With DFT (r2SCAN), we obtain for MnP-type PtGe in Pnma a Fermi-level DOS projected onto Pt 5d orbitals (per eV per Pt atom) of 0.20, a Fermi-level DOS projected onto Ge 4s orbitals (per eV per Ge atom) of 0.079 and a Fermi-level DOS projected onto Ge 4p orbitals (per eV per Ge atom) of 0.16. With DFT (r2SCAN), we obtain for Pd8Ga2P in P4/mmm a P 3p PDOS per atom integrated over occupied states of 3.5 and an occupied P 3p band center relative to the Fermi level of -5.22 eV.